Calculated properties

CdZn2SeTe2 (space group P3m1) by LMBJ => hole effective mass (harmonic mean over directions) 0.377 m₀
Mg2Sn2SiO8 (space group No. 12) by PBEsol+D3(BJ) => hole effective mass (harmonic mean over directions) 2.181 m₀